DFT results

Compound & Space group & System & Functional & net spin moment [Bohr magnetons per atom] \\
\hline
awaruite (FeNi$_3$) & - & (111) face, 4.1 Å thin film & PBE & 1.2 \\
monoclinic Ir$_3$CoMn$_4$Si$_4$ & Pm, #6 & - & LDA & 1.0 \\